[transition-state theory on HSE06-D3(BJ)//r2SCAN+rVV10] hydroxylated monoclinic ZrO₂(-111) with 4.5 bridging OH nm⁻², reaction O-H* + Ru(EtCp)2 → O-Ru(EtCp)* + EtCpH (Ru(EtCp)2 = bis(ethylcyclopentadienyl)ruthenium) at a full inhibitor layer of aniline (bound by aniline + OH* → C6H6N* + H2O; 2.3 per nm²), less one molecule per cell,, 1.33 nm² supercell, gas pressure 10 Pa (remark: not checked against measurements; an unconfirmed saddle; the separated products may be too high; with estimated vibrations): base-10 logarithm of the per-site net rate in s⁻¹ at 150 °C, assuming no competing reactions = -17.2, base-10 logarithm of the per-site net rate in s⁻¹ at 250 °C, assuming no competing reactions = -12.8, base-10 logarithm of the per-site net rate in s⁻¹ at 350 °C, assuming no competing reactions = -11.0
[transition-state theory on optB88-vdW//r2SCAN+rVV10] bare Cu(111), reaction Hf(NMe2)4 → Hf(NMe2)3* + NMe2* (Hf(NMe2)4 = tetrakis(dimethylamido)hafnium) at a full inhibitor layer of 1-octanethiol (bound by OctSH → C8H17S* + ½ H2; 6.1 per nm²), less one molecule per cell,, 1.48 nm² cell, gas at 10 Pa (remark: not checked against measurements; a surface atom is drawn up, over an unknown barrier; from a constrained structure, not a true saddle; the final products' energy is unknown; the inhibitors move aside, over an unknown barrier; with estimated vibrations): base-10 logarithm of the per-site net rate in s⁻¹ at 150 °C, assuming no competing reactions = -79.9, base-10 logarithm of the per-site net rate in s⁻¹ at 250 °C, assuming no competing reactions = -65.7, base-10 logarithm of the per-site net rate in s⁻¹ at 350 °C, assuming no competing reactions = -56.0
[transition-state theory on r2SCAN+rVV10] a-Si₃N₄ with an areal density of 4.3 per nm² for NH₂ and 4.3 per nm² for NH, reaction C4H11O3Si* + H* → C4H10 + H2O3Si* at a full inhibitor layer of butyltrihydroxysilane (bound by Si(nBu)(OH)3 + NH2* → SiC4H11O3* + NH3; 3.4 per nm²), slab cell with a surface area of 1.16 nm² (remark: this method missed its lab check on layers' densities and losses; its edge-sharing tetrahedra may be unusually reactive; one patch of a glass that a learned potential made; the slab has a lower form): base-10 logarithm of the per-site net rate in s⁻¹ at 150 °C, assuming no competing reactions = -22.6, base-10 logarithm of the per-site net rate in s⁻¹ at 250 °C, assuming no competing reactions = -15.9, base-10 logarithm of the per-site net rate in s⁻¹ at 350 °C, assuming no competing reactions = -11.4, base-10 logarithm of the per-site net rate in s⁻¹ at 450 °C, assuming no competing reactions = -8.1
[transition-state theory on optB88-vdW//r2SCAN+rVV10] Si(100)-(2×1), with one H on each dimer atom, reaction RuCpEt(CO)2 → Ru(C5H5)(CO)2* + Et* (opening one of the surface's Si-Si bonds; RuCpEt(CO)2 = dicarbonyl(cyclopentadienyl)(ethyl)ruthenium), 1.18 nm² cell, gas at 10 Pa (remark: r2SCAN+rVV10 missed its lab check on sticking probabilities; with estimated vibrations): base-10 logarithm of the per-site net rate in s⁻¹ at 150 °C, assuming no competing reactions = -17.9, base-10 logarithm of the per-site net rate in s⁻¹ at 250 °C, assuming no competing reactions = -14.5, base-10 logarithm of the per-site net rate in s⁻¹ at 350 °C, assuming no competing reactions = -12.2, base-10 logarithm of the per-site net rate in s⁻¹ at 450 °C, assuming no competing reactions = -10.6